Calculated properties

When an Au-for-Zn substitution (site 2 of 2) in orthorhombic CdHgZnS$_{3}$ in Pmm2 (1 in 4) is calculated with DFT-PBEsol, the energy of substitution is 2.40 eV.